| crystal | space group | case | functional | theoretical band gap [eV] | measured |
|---|---|---|---|---|---|
| YGaAl₂N₄ | P3m1 | uniaxial strain ∥ [0001]: -2% | GW (G0W0 from PBE) | 3.0 | - |
| WTiS₂Te₂ | P6̄m2 | - | optB88-vdW | 0.0 | - |
| MgZnSiO₄ | I2₁2₁2₁ | - | HSE06@PBE | 5.3 | - |
| In₃AlB₂N₆ | Cm | - | DFT (PBEsol) | 0.0 | - |
| Cd3Al2Pb3C2 | P-6m2 | at 3 GPa | DFT-LDA | 0.0 | - |
| Ga₅AlPAs₅ | P3m1 | uniaxial strain ∥ [11̄00]: +0.5% | HSE06@PBE | 1.2 | - |
| GaAl2PAs2 | P3m1 | +1% biaxial strain in the (0001) plane | GW (G0W0 from PBE) | 1.8 | - |
| InCrO₃ | Pna2₁ | +2.4% isotropic strain within the (100) plane | DFT (PBE) | 0.6 | - |
| InGa₂AlO₆ | R3 | -4.5% isotropic strain within the (0001) plane | DFT (PBEsol) | 2.9 | - |
| MgAl₂TiO₆ | R3̄ | - | HSEsol | 4.9 | - |
| rutile VO₂ | P4₂/mnm | +2.4% isotropic strain within the (001) plane | rev-vdW-DF2 | 0.0 | unstrained VO2 (monoclinic): band gap 0.6 eV (semiconducting phase, approximate value) |
| InAl3AsSb3 | Cm | - | HSE06@PBE | 0.9 | - |